{"compound": "tetragonal Be12 Ru1", "space_group": "I4/mmm, tetragonal", "method": "PBE", "formation enthalpy [eV atom⁻¹]": -0.1}